Simulation summary

| Crystal | Symmetry | Method | Volume [Å³/atom] |
|---|---|---|---|
| rhombohedral SiPCl | No. 160 | r2SCAN+rVV10 | 22.6 |